r2SCAN+rVV10 gives Pu2BrCl8 in #2 an electron occupation of the 6d subshell per plutonium atom of 2.2, an electron occupation of the 5f subshell per plutonium atom of 4.9, a band center ε_5f − E_VBM of occupied Pu states of -1.21 eV, an electron occupation of the 4p subshell per bromine atom of 5.0, a band center ε_4p − E_VBM of occupied Br states of -1.81 eV and an electron occupation of the 3p subshell per chlorine atom of 5.2.